DFT results

Formula  Symmetry  Method  Result
Ni2MgCe2  P4/mbm, no. 127  r²SCAN  d ln μ/d ln V of the magnetic moment μ 3.94; B 69.1 GPa
Ti8C3N  P6_3mc, no. 186  r²SCAN  reflectivity (450 nm) 40 %; reflectivity (550 nm) 45 %; reflectivity (633 nm) 52 %; reflectivity (650 nm) 53 %
Sn4PaS7  Cm, no. 8  r2SCAN+rVV10  E_f -0.82 eV atom⁻¹
Zn4Rh2GeSi  P-6m2, no. 187  r²SCAN  G 60.7 GPa; E 160 GPa; Poisson ratio 0.32; crystal density 7.97 g/cc; B 142 GPa; universal anisotropy factor AU 0.65